WMoSe3Te (C2/m), sheet, 1 layer by GGA-PBE (remark: doubtful: it includes the strain energy of another functional's geometry) -> enthalpy of formation -0.5 eV per atom